Calculated properties

Task: estimate the PBEsol result for CsRbAgInCl6 in F-43m.
Answer: lattice constant a 10.34 Å, density 3.932 g/cm³ and mean distance to the nearest neighbour 2.762 Å

Q: What does HSE06@PBE give for Hf2ZrS6 in R-3 (+2% biaxial strain in the (0001) plane)?
A: The calculated band gap is 1.86 eV.